## Ba3Al2F12 (Pnnm), Si at the Al position (SiAl), at the chemical potential limit most favorable to the defect
r²SCAN with HSE06 band edges results
formation energy with Fermi level in mid gap: -0.24 eV

## a-Al0.7Ta0.3O1.8/1L-MoTe2 gate stack
r2SCAN results
remark: a learned potential made the glass; this method failed its lab check
insulator density: 4.653 g/cm³
insulator's optical permittivity: 3.093

## glassy Te76Sb24
r2SCAN results
static dielectric constant: 35.903

## NiPtGa2 (C2/m)
r2SCAN results
field gradient Vzz (Pt): 16.2 ×10²¹ V/m²
field gradient's asymmetry (Pt): 0.94

## Sc2MoPt9 (P4/mmm)
r²SCAN + spin-orbit coupling results
orbital moments (spins along c, Mo): 0.033 μB
orbital moments (spins along a, Mo): 0.002 μB

## LaFeIn2 (Cmcm)
r²SCAN + spin-orbit coupling results
magnetic anisotropy constant: 0.70 MJ/m³
magnetic anisotropy energy: 0.42 meV per magnetic atom

## Zr2AuIn (P4/mmm)
r2SCAN results
field gradient Vzz (Au): -18.0 ×10²¹ V/m²
field gradient's asymmetry (Au): 0.00

## Sr2InTaO6 (P21/c), In vacancy
r²SCAN with HSE06 band edges results
emission width at 300 K (electron capture at charge -2): 0.73 eV